Calculated properties

According to r2SCAN+U, CuF$_{6}$FeTl [C2] has an electrons per atom (filled shells, Tl 6s) of 1.9, a band centre from the valence band top (filled shells, Tl 6s) of -1.41 eV, an electrons per atom (filled shells, Tl 6p) of 0.3, a band centre from the valence band top (filled shells, Tl 6p) of -3.14 eV, an electrons per atom (filled shells, Cu 3d) of 9.1 and a band centre from the valence band top (filled shells, Cu 3d) of -3.08 eV.
According to r²SCAN, GaMnNiZn [F$\bar{4}$3m] has a wavelength (dip in reflectance) of 550 nm and a reflectance (dip in reflectance) of 34 %.